Calculated properties

Mn₃SnC in Pm3̄m, No. 221 | r2SCAN | density: 7.16 g/cm³ | E_compound − E_competing phases: -27 meV per atom | cohesive energy per atom: 4.21 eV per atom | DOS at the Fermi level: 0.77 per eV per atom
SrCu₂Se₂ in Pnma, No. 62 | r2SCAN | density: 6.06 g/cm³ | E_compound − E_competing phases: 35 meV per atom | cohesive energy per atom: 3.94 eV per atom
Ca2SmNi2 in C2/m | r2SCAN | density: 4.54 g/cm³ | E_compound − E_competing phases: 38 meV per atom | DOS at the Fermi level: 0.60 per eV per atom
TlPb2Cl7 in C2/m | r2SCAN+rVV10 | density: 5.23 g/cm³ | E_compound − E_competing phases: 79 meV per atom | cohesive energy per atom: 2.95 eV per atom
Zr3Hg in Pm-3m | r2SCAN | density: 9.06 g/cm³ | E_compound − E_competing phases: 62 meV per atom | cohesive energy per atom: 4.53 eV per atom | DOS at the Fermi level: 0.81 per eV per atom
Ba₂Si in Pnma, No. 62 | r2SCAN+rVV10 | density: 4.44 g/cm³ | E_compound − E_competing phases: -40 meV per atom | cohesive energy per atom: 3.56 eV per atom
TaAs2 in C2/m | r2SCAN+rVV10 | density: 10.25 g/cm³ | E_compound − E_competing phases: -125 meV per atom | cohesive energy per atom: 5.36 eV per atom | DOS at the Fermi level: 0.07 per eV per atom; vs expt.: density 10.34 g/cm³ (NbAs2 type, X-ray density, X-ray diffraction)
HgCd₂F₆ in P3̄m1, No. 164 | r2SCAN+rVV10 | density: 7.51 g/cm³ | E_compound − E_competing phases: 2 meV per atom | cohesive energy per atom: 3.20 eV per atom
MgMo₄B₄ in P4̄m2, No. 115 | r2SCAN+rVV10 | density: 7.48 g/cm³ | E_compound − E_competing phases: 56 meV per atom | cohesive energy per atom: 6.09 eV per atom | DOS at the Fermi level: 0.34 per eV per atom
Mg₂Rh₂Al in Immm, No. 71 | r2SCAN | density: 5.66 g/cm³ | E_compound − E_competing phases: 155 meV per atom | cohesive energy per atom: 4.17 eV per atom | DOS at the Fermi level: 0.28 per eV per atom
NpPd₅Al₂ in I4/mmm, No. 139 | r2SCAN | density: 10.58 g/cm³ | E_compound − E_competing phases: -35 meV per atom | cohesive energy per atom: 4.86 eV per atom | DOS at the Fermi level: 0.29 per eV per atom
SrThAl₄ in P6/mmm, No. 191 | r2SCAN | density: 4.60 g/cm³ | E_compound − E_competing phases: 29 meV per atom | cohesive energy per atom: 4.06 eV per atom | DOS at the Fermi level: 0.35 per eV per atom